Computed values

Q: What does GGA-PBEsol give for O4SrW [P2/c, no. 13]?
A: The smallest separation between any tungsten atom and another atom is 1.791 Å.

Task: estimate the r²SCAN result for VW [P21/m, no. 11].
Answer: smallest separation between any tungsten atom and another atom 2.593 Å

Task: estimate the r2SCAN+rVV10 result for WTe2 [C2/m].
Answer: smallest separation between any tungsten atom and another atom 2.708 Å